Task: estimate the r²SCAN result for the (100) surface plane of RhTiBaP2 (No. 119) (3.9 Å thick layer) (remark: doubtful: it includes the strain energy of another functional's geometry).
Answer: surface formation energy 1.22 J/m2

Task: estimate the SevenNet-l3i5 (machine-learned potential) result for Li<sub>i</sub>[0] in GeSi<sub>11</sub> (P31m) (Si-rich case, periodic cell with 36 atoms).
Answer: ΔE<sub>f</sub> -0.14 eV

Task: estimate the r2SCAN+rVV10 result for the (0001) surface of CoAl3 (P63/mmc) (3.7 Å film).
Answer: density of states within about 0.2 eV of the Fermi energy 0.685 states/eV per atom, spin polarization around the Fermi energy 72.82 % and largest single-site spin moment (m<sub>max</sub>) 0.588 μB

Task: estimate the r²SCAN result for the (100) face of Au<sub>4</sub>LaBa (I-4m2) (t<sub>film</sub> = 8.4 Å).
Answer: ⟨d<sub>NN</sub>⟩ 2.887 angstrom, slab thickness between the outermost nuclei 7.130 angstrom and shortest interatomic distance 2.684 angstrom

Q: What does GGA-PBEsol give for W<sub>Ti</sub> in Ag<sub>4</sub>Ti (C2/m) (on 1 of 6 sublattice sites)?
A: The substitutional energy is 3.30 eV.

Task: estimate the r²SCAN result for Sb<sub>Te</sub> (next to 2 Ba and 2 La) in La<sub>2</sub>BaTe<sub>4</sub> (Cmcm) (on 1 of 16 sublattice sites).
Answer: total spin moment m<sub>s</sub> of the cell 1 μB and largest single-site spin moment (m<sub>max</sub>) 0.507 μB

Task: estimate the HSE result for Ag<sub>Pb</sub>[0] in PbAgCs<sub>2</sub>Cl<sub>6</sub> (I4/m) (40-atom cell, chemical potentials of the pure elements) (remark: doubtful: it includes the strain energy of another functional's geometry).
Answer: ΔE<sub>f</sub> 2.66 eV

Q: What does HISS give for Sr<sub>2</sub>ZnNBi (P2<sub>1</sub>/m)?
A: The calculated band gap is 0.97 eV.

Q: What does SOGGA give for Mg<sub>Si</sub> in SiN<sub>2</sub> (Pa-3) (on 1 of 16 sublattice sites)?
A: The substitutional energy is 4.78 eV.

Q: What does r2SCAN+D3(BJ)-ATM give for S<sub>As</sub> (site 4 of 7) in ordered InP<sub>0.125</sub>As<sub>0.875</sub> (Cm) (on 1 of 21 sublattice sites) (remark: doubtful)?
A: The substitutional energy is -0.13 eV.

Q: What does SevenNet-0 (machine-learned potential) give for V<sub>Au</sub>[0] in Au<sub>2</sub>TlKTe<sub>2</sub> (P-3m1) (24-atom cell, chemical potentials of the pure elements)?
A: The ΔE<sub>f</sub> is -0.07 eV.

Task: estimate the DFT-LDA result for the (101) surface of Mg5Zn4Al4 (I4/m) (3.8 Å film) (remark: doubtful: it includes the strain energy of another functional's geometry).
Answer: surface formation energy 1.02 J/m2

Q: What does GGA-PBEsol give for Pd<sub>Ni</sub> in Ni<sub>2</sub>SiO<sub>4</sub> spinel (on 1 of 8 sublattice sites)?
A: The substitutional energy is 2.12 eV.

Q: What does r2SCAN+rVV10 give for the (110) surface of ScHfCoZn (P4mm) (4.5 Å film) (remark: doubtful: it includes the strain energy of another functional's geometry)?
A: The surface formation energy is 1.89 J/m2.

Task: estimate the HSEsol result for a thin (110)-oriented layer of PtGdSi (thickness of about 7 Å, with substitution of the outermost Pt by Ni).
Answer: calculated band gap 0.00 eV

Task: estimate the vdW-DF-cx result for Cd<sub>Ga</sub> (site 2 of 3) in Al<sub>3</sub>Ga<sub>3</sub>AsSb<sub>5</sub> (P3m1) (on 1 of 12 sublattice sites).
Answer: calculated HOMO-LUMO gap 0.000 eV

Task: estimate the HSE result for the (010) face of Au<sub>4</sub>PdSc (C2/m) (t<sub>film</sub> = 12.9 Å).
Answer: calculated band gap 0.00 eV

Q: What does r²SCAN give for InSb<sub>2</sub> (P6/mmm)?
A: The density of states within about 0.4 eV of the Fermi energy is 0.503 states/eV per atom.

Q: What does GGA-PBEsol give for the (11-20) face of CdNa<sub>2</sub>STe (P3m1) (t<sub>film</sub> = 11.4 Å)?
A: The valence band maximum below the vacuum level is 4.71 eV.

Q: What does r²SCAN give for Mo<sub>V</sub> (8-fold site) in Ru<sub>5</sub>V<sub>3</sub> (Pbam) (on 1 of 12 sublattice sites)?
A: The substitutional energy is 1.28 eV.

Task: estimate the PET-OMat-S (machine-learned potential) result for V<sub>La</sub>[0] in a sheet of LaTe<sub>2</sub>S (32-atom cell, chemical potentials of the pure elements).
Answer: ΔE<sub>f</sub> 5.87 eV

Q: What does HSE give for RhNaRb<sub>2</sub>Cl<sub>6</sub> (P-3m1)?
A: The volume per atom is 29.5 Å³/atom.

Task: estimate the vdW-DF-C09 result for the (0001) surface of Ca2IrZn6 (P-3m1) (11.9 Å film) (remark: doubtful: it includes the strain energy of another functional's geometry).
Answer: surface formation energy 1.39 J/m2

Task: estimate the GGA-PBEsol result for Hf<sub>Lu</sub> in LuF<sub>3</sub> (Pm-3m) (on 1 of 8 sublattice sites) (remark: doubtful: the moment doesn't fit the electron count, so bands are partly filled on this k-mesh).
Answer: calculated width of the largest electronic gap close to E<sub>F</sub> 6.052 eV and calculated HOMO-LUMO gap 0.000 eV

Task: estimate the r²SCAN result for the (001) face of SnNb<sub>2</sub> (I4/mmm) (t<sub>film</sub> = 9.1 Å).
Answer: ⟨d<sub>NN</sub>⟩ 2.753 angstrom, slab thickness between the outermost nuclei 7.071 angstrom and shortest interatomic distance 2.718 angstrom

Q: What does optPBE-vdW give for an isolated sheet of ordered Hf<sub>0.5</sub>Zr<sub>0.5</sub>S<sub>2</sub> (C2/m) (2-layer)?
A: The calculated minimum direct band gap is 1.192 eV.

Q: What does r²SCAN give for Cr<sub>Nb</sub> in NbAlSr<sub>2</sub>O<sub>6</sub> (Fm-3m) (on 1 of 4 sublattice sites)?
A: The total spin moment m<sub>s</sub> of the cell is 1 μB and the largest single-site spin moment (m<sub>max</sub>) is 1.118 μB.

Q: What does LC-ωPBE give for V<sub>Na</sub>[0] in NaH<sub>3</sub>O<sub>2</sub> (Pbca) (supercell size: 48 atoms) (remark: doubtful: differences from other cells or methods may come from unequal k-meshes, smearings or other settings)?
A: The largest single-site spin moment (m<sub>max</sub>) is 0.393 μB.

Task: estimate the r²SCAN result for thortveitite-type Co<sub>2</sub>P<sub>2</sub>O<sub>7</sub>.
Answer: largest single-site spin moment (m<sub>max</sub>) 2.682 μB

Task: estimate the N12 result for the (100) face of Sn<sub>3</sub>Pt<sub>7</sub> (C2/m) (t<sub>film</sub> = 22.8 Å).
Answer: work function 4.18 eV

Q: What does PET-MAD-S 1.6+D3(BJ) (machine-learned potential) give for Ga<sub>Si</sub> in HgCu<sub>2</sub>SiSe<sub>4</sub> (Pmn2<sub>1</sub>) (on 1 of 4 sublattice sites)?
A: The substitutional energy is -0.44 eV.

Task: estimate the DFT-LDA result for the (100) face of Mo<sub>2</sub>MgSi<sub>2</sub> (P4/mbm) (t<sub>film</sub> = 13.2 Å).
Answer: density of states within about 0.2 eV of the Fermi energy 0.648 states/eV per atom